DFT results

Compound & Case & Functional & Remark & Result \\
\hline
Si(100)(2×1)-F, one F atop each dimer atom & etch step (*Si)2GeF2 + HF(g) → (*Si)GeF3 + *SiH (HF breaking the Ge-Si back bond; once the site has reacted with 1 F2; Ge in place of the reacting Si atom), 1.18 nm² surface cell & transition-state theory on ωB97M-V//r²SCAN+rVV10 & r2SCAN+rVV10 missed its lab check on barriers & log10 of the rate of crossing the barrier in s⁻¹ (from the gas at 1 Torr, per free site, 25 °C) -24.5; log10 of the rate of crossing the barrier in s⁻¹ (from the gas at 1 Torr, per free site, 250 °C) -12.8; log10 of the rate of crossing the barrier in s⁻¹ (from the gas at 1 Torr, per free site, 600 °C) -6.4; log10 of the rate constant of crossing the barrier in s⁻¹ (from the adsorbed state, 25 °C) -20.7; log10 of the rate constant of crossing the barrier in s⁻¹ (from the adsorbed state, 250 °C) -6.6; log10 of the rate constant of crossing the barrier in s⁻¹ (from the adsorbed state, 600 °C) 1.0 \\
amorphous-phase SiO$_{2}$, θ(F) = 4.1 nm⁻² & ligand transfer F* + SiCl4 → Cl* + SiFCl3, which hands Cl to a top Si atom (originally bonded to 3 O and 1 F), 1.45 nm² surface cell & transition-state theory on HSE06-D3(BJ)//r²SCAN+rVV10 & r2SCAN+rVV10 missed its lab check on barriers; one patch of a glass that a learned potential made & log10 of the rate of crossing the barrier in s⁻¹ (from the gas at 1 Torr, per free site, 150 °C) -18.4; log10 of the rate of crossing the barrier in s⁻¹ (from the gas at 1 Torr, per free site, 250 °C) -14.7; log10 of the rate of crossing the barrier in s⁻¹ (from the gas at 1 Torr, per free site, 350 °C) -12.1; log10 of the rate constant of crossing the barrier in s⁻¹ (from the adsorbed state, 150 °C) -14.5; log10 of the rate constant of crossing the barrier in s⁻¹ (from the adsorbed state, 250 °C) -9.4; log10 of the rate constant of crossing the barrier in s⁻¹ (from the adsorbed state, 350 °C) -6.0 \\